First-principles data

According to DFT-r2SCAN, Nb substituting for Zr (site 2 of 3) in TiZr5N6 (P-6m2) (20% Nb) has a lattice constant a of 3.109 Å, a lattice constant c of 16.35 Å, a mean distance from the doped site to its 6 nearest neighbours of 2.228 Å and a change in volume per atom of -2.272 %.

According to DFT-PBE, a Ge-for-Ga substitution (site 2 of 2) in tetragonal ZnGa2Se4 (I-4, tetragonal) (under +3% of biaxial strain in the (001) plane, 10% Ge) has a lattice constant a of 5.799 Å, a lattice constant c of 10.82 Å, a mean distance from the doped site to its 4 nearest neighbours of 2.559 Å and a change in volume per atom of 0.522 %.

According to DFT-PBE, tetragonal ordered Ga0.8Al0.2P (I-4, tetragonal) has a lattice constant a of 8.704 Å, a lattice constant c of 5.505 Å, a density of 3.669 g/cm³, a mean distance to the nearest neighbour of 2.382 Å and a shortest distance between two atoms of 2.379 Å.

According to DFT-r2SCAN, K2NaGaAs2 (C2/c) has a lattice constant a of 9.397 Å, a lattice constant b of 14.81 Å and a lattice constant c of 6.578 Å.

According to DFT-PBE, orthorhombic LaSeBr (Pnma, orthorhombic) has a lattice constant a of 7.831 Å, a lattice constant b of 4.519 Å, a lattice constant c of 9.542 Å, a density of 5.858 g/cm³, a mean distance to the nearest neighbour of 3.045 Å and a shortest distance between two atoms of 3.043 Å.

According to DFT-r2SCAN, a B-for-C substitution (site 2 of 2) in trigonal Pb3C2Ge (P3m1, trigonal) (12.5% B) has a lattice constant a of 3.938 Å, a lattice constant c of 10.19 Å, a mean distance from the doped site to its 4 nearest neighbours of 2.359 Å and a change in volume per atom of -0.276 %.

According to DFT-r2SCAN, a C-for-P substitution in rhombohedral B6P (R-3m, rhombohedral) (1 in 4) has a lattice constant a of 5.883 Å, a lattice constant c of 11.65 Å, a mean distance from the doped site to its 3 nearest neighbours of 1.702 Å and a change in volume per atom of -4.620 %.

At the r²SCAN+D3(BJ) level, an As-for-S substitution (site 2 of 4) in monoclinic HfZrS2Te2 (Pm, monoclinic) (12.5% As) shows a lattice constant a of 6.578 Å, a lattice constant b of 3.766 Å, a lattice constant c of 13.08 Å, a mean distance from the doped site to its 3 nearest neighbours of 2.604 Å and a change in volume per atom of -0.264 %.